NpOSe [#129], neutral V_{Se}, 24 atoms per supercell, pure elements as reference | PBEsol | defect formation energy 1.96 eV
Sr2Pt3AgAl4 [P-4m2], neutral Sr vacancy, 30-atom cell, from the pure elements | OFR2 (remark: doubtful: it includes the strain energy of another functional's geometry) | defect formation energy 3.18 eV
CaMgIn [Pnma], neutral Mg vacancy, 24-atom cell, from the pure elements | r2SCAN | defect formation energy 1.25 eV
Au4Ga3Sn3 [P3m1], neutral Au vacancy (site 1 of 4), 40-atom cell, from the pure elements | TPSS (remark: doubtful: it includes the strain energy of another functional's geometry) | defect formation energy 0.36 eV
Ga8Al3 [#12], neutral Ga_{i}, 44-atom simulation cell, Ga-rich chemical potentials | PET-OMat-S (machine-learned potential) | defect formation energy 0.56 eV
La2Pd6B [#164], neutral Pd_{La}, 27 atoms per supercell, pure elements as reference | r2SCAN+SOC (remark: doubtful: it includes the strain energy of another functional's geometry) | defect formation energy 2.82 eV
K2NbRuO6 [#225], neutral V_{Nb}, 40 atoms per supercell, pure elements as reference | r2SCAN (remark: doubtful) | defect formation energy 10.49 eV
LaTi2Ir2 [#139], neutral V_{Ir}, 25 atoms per supercell, pure elements as reference | PBEsol | defect formation energy 3.76 eV